DFT results

Crystal, Case, Theory, Remark, Interatomic Hf-F distance in the activated complex (bond made by the reaction) [angstrom], "Fluorine-hydrogen distance in the transition-state geometry, for the bond that breaks [angstrom]", Lower bound for the TS imaginary mode (magnitude) [1/cm]
"a-HfO2 surface, F surface density 6.7 nm⁻²", "etch step *HfF4 + HF(g) → *HfF4-F + H (on 1 O) (HF splitting its H-F bond), seven-coordinate hafnium site, initial bond distances 1.96, 2.03, 2.03 Å to oxygen and 2.16, 2.18, 2.25, 2.43 Å to fluorine, 1.19 nm² cell", r²SCAN+rVV10, "one patch of a glass that a learned potential made; one site of one small amorphous model; the saddle covers only a later part of the step; the surface is metastable, as it has a lower form", 2.89, 1.51, 80